formula & space group & observed & theory & remark & result \\
\hline
hexagonal lanthanum oxide & P3̄m1 & - & r2SCAN & - & shear modulus 43 GPa; E 115 GPa \\
monolayer ZrSSe stacked on monolayer phosphorene & - & - & r²SCAN+rVV10 & - & E_b 16.7 meV/Å²; d_int 3.42 Å; interface dipole barrier 0.0881 eV \\
Pt₃Ir gate electrode on a-HfSiO₄ & - & - & r2SCAN & a learned potential made the glass & vacuum work function of the electrode cleaved from the insulator 5.33 eV; unrelaxed work of separation 0.686 J/m² \\
B1 KF(100)/tetragonal BaTe₃(001) stack & - & - & r²SCAN+rVV10 & - & work of separation per unit area 0.127 J/m²; minimum distance across the interface d_min 3.44 Å; potential step due to the interface dipole -0.181 eV \\
AlGaZn₂BeIr₅ & P4mm & - & r2SCAN & - & magnetic moment 0.00 μ_B/atom \\
HgMgTe₂ & I4̄2d & - & r²SCAN+rVV10 & - & magnetic moment 0.00 μ_B/atom \\
tungsten carbide & R3m & WC (P-6m2): cohesive energy = 376 kcal/mol; WC (hexagonal, P-6m2): density = 15630 kg/m³ & r2SCAN & - & ρ 15.62 g/cm^3; atomization energy per atom 7.84 eV atom⁻¹; density of states at the Fermi level 0.242 per eV per atom \\
orthorhombic Cu₂CdGeS₄(110) covered by hexagonal ZnO(101̄0) & - & - & r²SCAN+rVV10 with HSE06 band edges & - & band offset VBM(ZnO) − VBM(Cu₂CdGeS₄) -1.27 eV; band offset CBM(ZnO) − CBM(Cu₂CdGeS₄) -0.448 eV \\